Computed values

N3Ta4 (No. 139), ε_[001] = +2.4%, uniaxial
functional: r2SCAN
mean transverse normal strain: -0.481 %

L10 IrMn, ε_[001] = +1.5%, uniaxial
functional: r2SCAN
mean transverse normal strain: -0.499 %

N2Zr3 (No. 166), ε_[1-100] = +2.4%, uniaxial
functional: r2SCAN
mean transverse normal strain: -0.517 %

β-cristobalite-type GeO2 (I-42d), +1.2% uniaxial strain along [001]
functional: HSE06
mean transverse normal strain: -0.541 %

Ga2MgTi (No. 123), ε_[001] = +1.6%, uniaxial
functional: r2SCAN
mean transverse normal strain: -0.382 %

VMnGa (I4mm), +1.5% uniaxial strain along [001]
functional: r2SCAN
mean transverse normal strain: -0.441 %

RuIn3 (P42/mnm), +2.4% uniaxial strain along [110]
functional: r2SCAN
mean transverse normal strain: -0.714 %

Nb3Co2Cu (P-3m1), +1% uniaxial strain along [11-20]
functional: r2SCAN
mean transverse normal strain: -0.320 %

MnIn (P6/mmm), +2% uniaxial strain along [11-20]
functional: r2SCAN
mean transverse normal strain: -0.404 %

ordered GaP0.5Sb0.5 (No. 156), ε_[1-100] = +1%, uniaxial
functional: r2SCAN
mean transverse normal strain: -0.207 %

tetragonal MnN, ε_[110] = -3%, uniaxial
functional: r2SCAN
mean transverse normal strain: 0.874 %

Mo3S4Te4Ti (No. 156), ε_[11-20] = +0.5%, uniaxial
functional: r2SCAN+D3(BJ)
mean transverse normal strain: -0.135 %

ordered HgS0.25Se0.25Te0.5 (No. 121), ε_[110] = -2.4%, uniaxial
functional: r2SCAN
mean transverse normal strain: 0.858 %

Ti2NbSi2 (P4/mbm), -3% uniaxial strain along [110]
functional: r2SCAN
mean transverse normal strain: 0.936 %

face-centered cubic Au, ε_[111] = +0.75%, uniaxial
functional: r2SCAN
remark: doubtful: the k-mesh, or the interpolation on it, may be too coarse
mean transverse normal strain: -0.373 %

CuAu-ordered AlCuSe2, ε_[110] = -1.6%, uniaxial
functional: HSE06+D3
remark: doubtful: the cell may not be fully relaxed
mean transverse normal strain: 0.952 %